Simulation summary

r2SCAN run on YScPt4Si2 [No. 38] finished: incompressibility = 177 GPa
r²SCAN+rVV10 run on BaSeCl [No. 71] finished: mh* (∥ a) = 1.1 m_0, hole mass along the b-axis = 1.1 m_0
r2SCAN run on ScPd8Sb2 [No. 71] finished: maximum ρλ over the transport axes = 32.6 ×10⁻¹⁶ Ω m²
r2SCAN run on BaTiSeS2 [No. 20] finished: V/N = 24.4 Å3/atom
r²SCAN+SOC run on CaGe3Se4 [No. 6] finished: valence-band spin splitting = 11 meV, valence-band linear Rashba/Dresselhaus spin-splitting coefficient = 0.36 eV Å, magnitude of the conduction-band spin splitting = 25 meV
r2SCAN run on Mg2RuB6 [Pbam] finished: real part of the dielectric function at 633 nm = 7.5, imaginary permittivity ε″ at 633 nm = 11
r2SCAN run on Sr2Pd3Ga4Ge [No. 115] finished: absolute value of eQV_zz/h at the germanium nucleus = 46.4 MHz, maximum germanium nuclear quadrupole resonance (NQR) frequency = 7.74 MHz
r2SCAN run on BaRh6Sb4 [P-6m2] finished: electric field gradient Vzz at Ba = -3.07 ×10²¹ V/m², η of the EFG at Ba = 0.00, absolute value of eQV_zz/h at the barium nucleus = 17.5 MHz, maximum barium nuclear quadrupole resonance (NQR) frequency = 8.77 MHz
r²SCAN shifted to the HSE06 gap run on Tl(SO4)(OH) [No. 1] finished: photon energy at which the direct absorption coefficient reaches 1 μm⁻¹ = 3.62 eV, theoretical onset energy in excess of the band gap Eg = 0.48 eV, photon energy at which the direct absorption coefficient reaches 10 μm⁻¹ = 4.39 eV, direct absorption coefficient at 589 nm = 0.00 per μm, limiting efficiency of a 0.5-micrometre-thick solar cell based on the direct absorption spectrum = 0.9 %
r2SCAN run on Hf2Ta2Ru [No. 139] finished: maximum ρλ over the transport axes = 24.6 ×10⁻¹⁶ Ω m²
r2SCAN run on CaYAgAl [No. 216] finished: nearest-neighbour bond length d(Ca–Ag) = 3.17 Å, nearest-neighbour bond length d(Ca–Al) = 3.17 Å, nearest-neighbour bond length d(Y–Ag) = 3.17 Å
r2SCAN run on Ag5Zn6Al [C2/m] finished: mean Ag Bader volume = 17.6 Å^3, mean Zn Bader volume = 14.5 Å^3, mean Al Bader volume = 11.6 Å^3
HSE06 run on ordered Sr0.5Ca0.5Ga2O4 [No. 44] finished: theoretical band-gap energy = 4.37 eV
r²SCAN+rVV10 run on Ba2RhPt [No. 160] finished: σ_abs/V for a small spherical nanoparticle in water at λ = 400–700 nm = 18 μm²/μm³, σ_abs/V for a small spherical nanoparticle in water at λ = 700–1350 nm = 5.0 μm²/μm³
r2SCAN run on MgTi4GaN2 [No. 187] finished: absolute value of eQV_zz/h at the gallium nucleus = 62.5 MHz, maximum gallium nuclear quadrupole resonance (NQR) frequency = 31.2 MHz, electric field gradient Vzz at N = 0.03 ×10²¹ V/m²
r2SCAN run on La3Ru2Al3 [No. 12] finished: CIE 1976 lightness = 79, CIELAB red-green coordinate a* = 1, b* value = 2, CIE 1976 a,b chroma = 2
r²SCAN+SOC run on Cs2Sb3O(PO4)3 [No. 2] finished: valence-band spin splitting = 0.00 meV, valence-band linear Rashba/Dresselhaus spin-splitting coefficient = 0.00 eV Å, magnitude of the conduction-band spin splitting = 0.00 meV, spin-splitting parameter α of the conduction band = 0.00 eV Å
r2SCAN run on Mg2Ge [No. 129] finished: real part of the dielectric function at 633 nm = 30, imaginary permittivity ε″ at 633 nm = 21
r2SCAN run on Hf2C [P-3m1] finished: Hf 5d contribution to N(EF) in states per eV per Hf atom = 0.68, C 2p contribution to N(EF) in states per eV per C atom = 0.14
r2SCAN run on YMn4P2 [No. 136] finished: mean Y Bader volume = 14.4 Å^3, mean Mn Bader volume = 12.3 Å^3, mean P Bader volume = 19.2 Å^3
r2SCAN run on RbReO3S [P21/c] finished: electric field gradient Vzz at Rb = -3.00 ×10²¹ V/m², η of the EFG at Rb = 0.70, absolute value of eQV_zz/h at the rubidium nucleus = 9.69 MHz, maximum rubidium nuclear quadrupole resonance (NQR) frequency = 5.22 MHz, electric field gradient Vzz at Re = -2.49 ×10²¹ V/m², η of the EFG at Re = 0.90
r²SCAN+U run on Na4Cu3FeO8 [R-3m] finished: ΔE_hull = 38 meV atom⁻¹, crystallographic density Dx = 4.75 g cm⁻³
r²SCAN+rVV10 run on TlPuTe2 [No. 166] finished: Pu magnetic moment = 4.97 μB, Te magnetic moment = -0.08 μB
r²SCAN+U run on Y2CoMnO6 [P21/c] finished: mean Y Bader volume = 11.9 Å^3, mean Co Bader volume = 8.5 Å^3, mean Mn Bader volume = 6.6 Å^3, mean O Bader volume = 11.8 Å^3
r2SCAN run on Cu2S [No. 44] finished: n(Cu 3d) per atom summed over filled states = 9.8, occupied Cu 3d band centre relative to EF = -3.31 eV, n(S 3p) per atom summed over filled states = 5.0, occupied S 3p band centre relative to EF = -5.74 eV
r²SCAN+rVV10 run on KMnVTe3 [No. 11] finished: average partial charge on potassium by Bader partitioning = 0.80 e, average partial charge on manganese by Bader partitioning = 0.82 e, average partial charge on vanadium by Bader partitioning = 1.18 e, average partial charge on tellurium by Bader partitioning = -0.93 e
r2SCAN run on Ti4Fe3Cu [No. 123] finished: ħω_p = 4.16 eV, r.m.s. Fermi speed = 3.53 ×10⁵ m/s, interconnect figure of merit ρλ = 11.4 ×10⁻¹⁶ Ω m², lowest Drude plasma frequency = 3.70 eV, largest principal plasma frequency = 4.37 eV, ρλ along the most favorable axis = 10.1 ×10⁻¹⁶ Ω m²
r2SCAN run on BaZrF6 [No. 148] finished: absolute value of eQV_zz/h at the zirconium nucleus = 31.4 MHz, maximum zirconium nuclear quadrupole resonance (NQR) frequency = 9.43 MHz, electric field gradient Vzz at F = -2.70 ×10²¹ V/m², η of the EFG at F = 0.77
r2SCAN run on Y8PtIn2 [No. 12] finished: unscreened free-carrier plasma energy ħω_p = 1.78 eV, minimum unscreened plasma energy over polarizations = 1.69 eV, lowest plasmon frequency = 12.18 eV, negative of the ratio of the real to the imaginary part of the permittivity at 633 nm = 0.27, solar-weighted absorptance of an optically thick sample = 44 %, visible light transmission (VLT) through a 10 nm film = 32 %
r2SCAN run on MgPd14Au [No. 38] finished: total spin magnetization with SOC = 3.69 μB per formula unit
r²SCAN+rVV10 run on C6H18Cl2N6Pt [No. 14] finished: splitting of the top two valence bands = 0.00 eV
r2SCAN run on Sc2TiAl [P4/mmm] finished: maximum ρλ over the transport axes = 22.6 ×10⁻¹⁶ Ω m², spin polarization P of the electric current = -1 %